Calculated properties

r2SCAN run on TiB2 (P6/mmm), interstitial F, most stable site, F next to 1 B and 3 Ti finished: F LVM energy (lowest of 3 modes, fixed host) = 58 meV, second-lowest of the three local vibrational mode energies of F (host atoms fixed) = 71 meV, ħω_max of the three F modes (fixed host) = 71 meV
r2SCAN run on Nb2N (P-31m, no. 162), fluorine trapped by the nitrogen vacancy, energetically most favorable N site, F adjacent to 6 Nb finished: F LVM energy (lowest of 3 modes, fixed host) = 32 meV, second-lowest of the three local vibrational mode energies of F (host atoms fixed) = 32 meV, ħω_max of the three F modes (fixed host) = 35 meV